compound, system, method, remark, result
reaction Rh(CH2CHCHCH)(Cp)* → Rh(Cp)* + CH2CHCHCH* on Rh(100), -, RPBE//rev-vdW-DF2, "an adsorbate's ring lies on the surface, and has nearly left its metal; the barrier may be too low, as DFT didn't follow the whole path", activation energy from the adsorbed reactant 0.64 eV
surface reaction CH3OH_ads → CH3O_ads + H_ads on Ir(211) with 1.8 × 10¹⁴ cm⁻² of preadsorbed CH2CHCH2, periodic surface cell of 1.09 square nanometres, optB88-vdW//rev-vdW-DF2, the same calculation in rev-vdW-DF2 missed its lab check on clean surfaces' barriers, "activation energy from the adsorbed reactant 0.45 eV; reverse reaction barrier with respect to separately adsorbed products 1.21 eV; change in transition-state energy from the clean surface, with both energies relative to the gas 0.02 eV"
CH4* → CH3* + H* over Ru(10-15) with a CH3 precoverage of 7.4 per nm², periodic surface cell of 1.35 square nanometres, optB88-vdW//rev-vdW-DF2, the same calculation in rev-vdW-DF2 missed its lab check on clean surfaces' barriers, "activation energy from the adsorbed reactant 1.07 eV; reverse reaction barrier with respect to separately adsorbed products 0.45 eV; Ea,app (from the gas-phase reactant) 0.83 eV; change in transition-state energy from the clean surface, with both energies relative to the gas 0.56 eV"
the reaction SiHI2* → SiI2* + H* on Si-terminated Mo3Si(110) precovered with 14.8 N per nm², 1.35 nm² cell, RPBE//rev-vdW-DF2, "the surface itself rearranges; the layer rearranges into a lower form than its reference; the layer has a lower arrangement that the search missed; counts from the reactant's rearranged layer; the top may be too high, as its layer is in a higher form than the reactant's; may include a further rebuilding of the surface; the top lies below the separated reactants or products", activation energy from the adsorbed reactant 0.33 eV
CH3CNHCH3(ads) → CH3CNHCH2(ads) + H(ads) on CoSi2(110) with mixed Co/Si termination, -, optB88-vdW//rev-vdW-DF2, the same calculation in rev-vdW-DF2 missed its lab check, activation energy from the adsorbed reactant 0.95 eV
"loss of one I atom from adsorbed AlI3 to the surface, forming AlI2* and I*, on Al-terminated Ni2Al3(10-11)", -, RPBE//rev-vdW-DF2, it probably has a faster way to split, "activation energy from the adsorbed reactant 0.26 eV; Ea,app (from the gas-phase reactant) -1.71 eV"
elementary step Al(CH3CH(CH2)CH3)3F* → Al(CH3CH(CH2)CH3)3* + F* over the Al–Ru-terminated (110) surface of RuAl, -, optB88-vdW//rev-vdW-DF2, the same calculation in rev-vdW-DF2 missed its lab check, activation energy from the adsorbed reactant 0.71 eV
decomposition of surface-bound MoBr4 to surface-bound MoBr3 and Br on Mo(110) with 10.7 coadsorbed H atoms per nm², periodic surface cell of 1.12 square nanometres, rev-vdW-DF2, this method missed its lab check on clean surfaces' barriers; it may split as it lands, activation energy from the adsorbed reactant 0.64 eV
reaction SiCl3OC(CH3)(CHC(CH3)(O))* → SiCl2OC(CH3)(CHC(CH3)(O))* + Cl* on Ni/Si-terminated NiSi(010) (axes b < a < c), -, r²SCAN+rVV10//rev-vdW-DF2, "the same calculation in rev-vdW-DF2 missed its lab check; a lower, chelated state may have been missed", activation energy from the adsorbed reactant 0.77 eV